DFT results

## CoGa2Al6 in P-62m
r2SCAN results
volume per atom: 15.6 Å^3/atom

## intermetallic Nb2Au in No. 139
r2SCAN results
net magnetic moment μ: 0.00 Bohr magnetons per atom